Simulation summary

tetragonal ErTiGe (P4/nmm) | DFT (r2SCAN) | ρλ along the worst axis 70.9 ×10⁻¹⁶ Ω m² | spin polarization of the current -12 %
orthorhombic MgPt$_{2}$Ge (Cmcm) | DFT (r2SCAN) (remark: metallic, and in good metals electrons carry most of the heat) | ratio of bulk to shear moduli (K/G) 3.13 | speed of longitudinal sound waves 4.07 km/s | transverse wave speed c$_{T}$ 1.93 km/s | average sound velocity 2.17 km/s | θ$_{Debye}$ 256 K | amorphous limit of the lattice thermal conductivity 0.69 W/(m K)
tetragonal Mg$_{2}$InSn$_{3}$ (P4/mmm) | DFT (r2SCAN) | second-order elastic constant C$_{11}$ 69.4 GPa | second-order elastic constant C$_{12}$ 33.8 GPa | second-order elastic constant C$_{13}$ 39.1 GPa | second-order elastic constant C$_{33}$ 51.4 GPa | second-order elastic constant C$_{44}$ 7.4 GPa | second-order elastic constant C$_{66}$ 5.2 GPa
monoclinic RbPbCuBr$_{4}$ (P2$_{1}$/m) | r2SCAN+rVV10 | mean Bader effective charge Q$_{B}$ of Rb 0.86 e | mean Bader effective charge Q$_{B}$ of Pb 1.22 e | mean Bader effective charge Q$_{B}$ of Cu 0.50 e | mean Bader effective charge Q$_{B}$ of Br -0.64 e
NaHgAsO4 (Cmcm) | DFT (r2SCAN) | oxygen 2p occupation number per atom 5.0 | occupied O 2p band center relative to the valence band maximum -2.19 eV
tetragonal MgZr$_{2}$Al (P4/mmm) | DFT (r2SCAN) | reflectance at 450 nm 54 % | reflectance at 550 nm 52 % | reflectance at 633 nm 55 % | reflectance at 650 nm 56 %
hexagonal Ti$_{3}$Rh$_{2}$IrGa$_{3}$ (P$\bar{6}$2m) | DFT (r2SCAN) | magnetisation μ$_{0M}$ 0.045 T | electron spin polarisation at ε$_{F}$ 8 %
orthorhombic NiPd$_{3}$P$_{2}$ (Ibam) | DFT (r2SCAN) | L* value 72 | colour parameter a* 4 | CIELAB b* 4 | chroma C* 6